hybrid DFT (HSE06) run on GaInO4Zn in R3m, rhombohedral, Sr dopant on a Ga site (Sr_{Ga}), ordered approximant, net defect charge -1 e (remark: its small supercell probably lowers the symmetry) finished: on-site spring constant k_min of strontium in the most compliant direction = 15.1 eV/Å², on-site IFC of Sr (intermediate axis) = 15.2 eV/Å², on-site spring constant k_max of strontium in the direction of greatest stiffness = 15.3 eV/Å²